Calculated properties

Formula	Symmetry	Functional	Result
Na2N2H6Te	#12	vdW-DF3-opt2	density 2.14 g/cm³; energy above competing phases 19 meV/atom
PdY	#198	DFT (r2SCAN)	density 7.11 g/cm³; energy above competing phases 173 meV/atom; cohesive energy 4.86 eV/atom; states at Fermi level 0.56 per eV per atom
Ta6AlBi	P4/mmm	DFT (r2SCAN)	density 14.02 g/cm³; energy above competing phases 60 meV/atom; cohesive energy 6.76 eV/atom; states at Fermi level 0.64 per eV per atom
TaPt5Mg5CuLa12O36	#2	DFT (r2SCAN)	density 7.88 g/cm³; energy above competing phases 15 meV/atom; cohesive energy 6.10 eV/atom